{"compound": "ScSe₄Y₄ (110)", "space_group": "I4/m, no. 87", "system": "6.2 Å thick film", "method": "r2SCAN", "mean distance to the nearest neighbour [Å]": 2.752, "distance between the film's outermost nuclei [Å]": 4.992, "shortest distance between two atoms [Å]": 2.681}
{"compound": "Al₃CuIr₂Ru₂ (11-20)", "space_group": "R-3m, no. 166", "system": "8.4 Å thick film", "method": "r2SCAN", "mean distance to the nearest neighbour [Å]": 2.535, "distance between the film's outermost nuclei [Å]": 6.429, "shortest distance between two atoms [Å]": 2.518}
{"compound": "Y4ScCu5", "space_group": "P4/mmm", "system": "(110) surface, 4.8 Å film", "method": "r2SCAN", "mean distance to the nearest neighbour [Å]": 2.675, "distance between the film's outermost nuclei [Å]": 2.588, "shortest distance between two atoms [Å]": 2.536}
{"compound": "As₂Ga₅N₂P (11-20)", "space_group": "R3m, no. 160", "system": "7.3 Å thick film", "method": "PBEsol", "mean distance to the nearest neighbour [Å]": 2.136, "distance between the film's outermost nuclei [Å]": 6.733, "shortest distance between two atoms [Å]": 1.868}
{"compound": "Sc₂SiTe (10-10)", "space_group": "R-3m, no. 166", "system": "5.7 Å thick film", "method": "r2SCAN", "mean distance to the nearest neighbour [Å]": 2.662, "distance between the film's outermost nuclei [Å]": 6.005, "shortest distance between two atoms [Å]": 2.420}
{"compound": "Na₂Nb₂SSe₃ (11-20)", "space_group": "P3m1, no. 156", "system": "5.2 Å thick film", "method": "r2SCAN", "mean distance to the nearest neighbour [Å]": 2.579, "distance between the film's outermost nuclei [Å]": 4.174, "shortest distance between two atoms [Å]": 2.370}
{"compound": "Cu₂GeHgSSe₃ (010)", "space_group": "Cm, no. 8", "system": "8.0 Å thick film", "method": "r2SCAN", "mean distance to the nearest neighbour [Å]": 2.312, "distance between the film's outermost nuclei [Å]": 8.202, "shortest distance between two atoms [Å]": 2.128}
{"compound": "YZr2Ga", "space_group": "Cmcm", "system": "(010) surface, 10.3 Å film", "method": "r2SCAN", "mean distance to the nearest neighbour [Å]": 2.998, "distance between the film's outermost nuclei [Å]": 7.826, "shortest distance between two atoms [Å]": 2.945}
{"compound": "N₄Sc₄Ti (100)", "space_group": "I4/m, no. 87", "system": "7.0 Å thick film", "method": "r2SCAN", "mean distance to the nearest neighbour [Å]": 2.074, "distance between the film's outermost nuclei [Å]": 6.315, "shortest distance between two atoms [Å]": 1.963}
{"compound": "Hf₂InRh₂ (100)", "space_group": "P4/mbm, no. 127", "system": "7.5 Å thick film", "method": "r2SCAN", "mean distance to the nearest neighbour [Å]": 2.710, "distance between the film's outermost nuclei [Å]": 5.838, "shortest distance between two atoms [Å]": 2.623}
{"compound": "LaMnP₂Ru (100)", "space_group": "I-4m2, no. 119", "system": "10.0 Å thick film", "method": "PBEsol", "mean distance to the nearest neighbour [Å]": 2.396, "distance between the film's outermost nuclei [Å]": 8.305, "shortest distance between two atoms [Å]": 2.200}
{"compound": "Cu₃Ni₂Pt (11-20)", "space_group": "P3m1, no. 156", "system": "5.2 Å thick film", "method": "PBEsol", "mean distance to the nearest neighbour [Å]": 2.404, "distance between the film's outermost nuclei [Å]": 4.101, "shortest distance between two atoms [Å]": 2.326}
{"compound": "CdMg₂S₂Se (010)", "space_group": "Cmc2₁, no. 36", "system": "10.7 Å thick film", "method": "HSE06", "mean distance to the nearest neighbour [Å]": 2.437, "distance between the film's outermost nuclei [Å]": 8.672, "shortest distance between two atoms [Å]": 2.324}
{"compound": "AuCoF₆", "space_group": "P-1, no. 2", "system": "two-dimensional crystal, 1 layer thick", "method": "r2SCAN+rVV10", "mean distance to the nearest neighbour [Å]": 1.864, "height between the outermost atoms [Å]": 2.836, "lattice constant a [Å]": 4.578, "lattice constant b [Å]": 5.490}
{"compound": "Pd₄Pt₄Zn (110)", "space_group": "I4/mmm, no. 139", "system": "11.6 Å thick film", "method": "r2SCAN", "mean distance to the nearest neighbour [Å]": 2.685, "distance between the film's outermost nuclei [Å]": 9.655, "shortest distance between two atoms [Å]": 2.658}
{"compound": "O₅RbSr₂Ta (010)", "space_group": "Immm, no. 71", "system": "6.2 Å thick film", "method": "HSE06", "mean distance to the nearest neighbour [Å]": 2.151, "distance between the film's outermost nuclei [Å]": 4.972, "shortest distance between two atoms [Å]": 1.913}